compound	space group	theory	remark	result
LiScN2Cl2	P21/c	LDA	doubtful: it includes the strain energy of another functional's geometry	enthalpy of formation -1.33 eV atom⁻¹
Be3MgO4	I-42m	PBE	-	calculated smallest valence-to-conduction band gap at the same k-point 5.697 eV